Calculated properties

Crystal & Symmetry & Functional & Result \\
\hline
Ga3SbAs2 & P3m1 & PET-OMAD-S (machine-learned potential) & formation enthalpy -0.22 eV atom⁻¹ \\
CoAl2 & P-3m1 & GGA-PBEsol & ρ 4.691 g/cm^3; average nearest-neighbor distance 2.428 Å; lattice parameter a 2.759 Å; c-axis length 6.063 Å; mean bond length between the Co site and its 6 nearest neighbours 2.428 Å \\